Simulation summary

At the GGA-PBEsol level, Y4SiSe3 (I4/mmm) shows a DOS near E_F (about ±0.2 eV) of 0.339 states/eV per atom, an arithmetic mean of the Voigt and Reuss shear moduli of 49.78 GPa, a Young's modulus (Voigt–Reuss–Hill average) of 124.2 GPa, an elastic tensor component C11 of 209.6 GPa, an elastic tensor component C12 of 21.73 GPa and an elastic tensor component C13 of 21.13 GPa.

At the PBEsol+DMFT level, CrPt6Au (P4/mmm) shows a max. long-lived d moment (PM state) of 3.335 μB and a largest instantaneous d-electron local moment of 3.618 μB.

According to DFT-LDA, Al on the Cu site in Ba2CuZnO4 (P4/mmm) (1 in 4) has a DOS near E_F (about ±0.4 eV) of 0.085 states/eV per atom.

According to r²SCAN, the (0001) surface of Ti4Al3 (P63/m) (4.5 Å film) has an average nearest-neighbor distance ⟨d_NN⟩ of 2.768 Å, a z_max − z_min of the slab's atomic positions of 2.333 Å and a shortest interatomic distance of 2.720 Å.

According to r²SCAN, the Sc5Sb4Se (001) surface (Immm) (10.1 Å film) has a surface energy γ of 1.1 J/m².

According to HSE, the Mg2CdZn2Se5 (100) surface (Imm2) (8.2 Å film) has an E_vac − E_VBM of 6.5 eV.

According to DFT-LDA, SnHgSe2 (R3m) (remark: without LO-TO splitting) has a highest phonon wavenumber at q = 0 (without LO–TO splitting) of 206 cm^-1.

According to vdW-DF3-opt2, a neutral Al antisite on the Ag site (site 1 of 3) in Ba2Ag4Ga3Al (C222) (30-atom cell) has a DOS near E_F (about ±0.4 eV) of 0.571 states/eV per atom.